DFT results

When TiCrAs (space group P6̄2m) is calculated with HISS, the density of states within about 0.2 eV of the Fermi level is 0.329 states/eV per atom.